DFT results

Task: estimate the r2SCAN+rVV10 result for C16H12F4N2 in P2_1/c.
Answer: formation energy -0.23 eV/atom

Task: estimate the r2SCAN+rVV10 result for KInP2S7 in C2.
Answer: conduction-band effective mass 2.00 m_e

Task: estimate the r2SCAN+rVV10 result for SbBr5Cl6 in P-1.
Answer: atomic volume 29.8 Å³ per atom

Task: estimate the r2SCAN+rVV10 result for InNpI4 in C2/c.
Answer: iodine 5p occupation number per atom 5.2 and centroid of the occupied I 5p PDOS (E_VBM = 0) -2.65 eV

Q: What does r2SCAN + SOC give for SrAlIO6 in P-31c?
A: The SOC-induced valence-band spin splitting is 0.00 meV, the valence-band spin-splitting coefficient α is 0.00 eV Å, the SOC-induced conduction-band spin splitting is 0.00 meV and the SOC-induced spin-splitting parameter α (conduction band) is 0.00 eV Å.

Task: estimate the r2SCAN result for Ca3Rh2Zn in R-3c.
Answer: optical reflectivity R at 450 nm 46 %, optical reflectivity R at 550 nm 50 %, optical reflectivity R at 633 nm 51 % and optical reflectivity R at 650 nm 51 %

Task: estimate the r2SCAN result for Ti10Sb7 in P-31m.
Answer: density of states at the Fermi level 0.70 per eV per atom

Task: estimate the r2SCAN result for Sc2Ir12B7 in P-6.
Answer: atomic volume 12.4 Å³ per atom

Q: What does r2SCAN+rVV10 give for Ge3As2P in C2/m?
A: The density of states effective mass of holes is 0.86 m_e, the effective valence band density of states (300 K) is 2e+19 cm⁻³ and the valence-band separation Ev1 − Ev2 is 0.48 eV.

Q: What does r2SCAN+rVV10 give for Rb2Pt3USe6 in Fmmm?
A: The centroid of the occupied U 5f PDOS (E_VBM = 0) is -0.76 eV, the selenium 4p occupation number per atom is 4.5 and the centroid of the occupied Se 4p PDOS (E_VBM = 0) is -3.29 eV.

Task: estimate the r2SCAN result for Mn2CuSnGe in Pmma.
Answer: average Bader volume of Mn 12.1 Å³, average Bader volume of Cu 14.3 Å³, average Bader volume of Sn 22.2 Å³ and average Bader volume of Ge 19.5 Å³

Q: What does r2SCAN give for ZrPdZn2 in P2_1/m?
A: The ε1 at 633 nm is -1.1 and the imaginary permittivity ε″ at 633 nm is 20.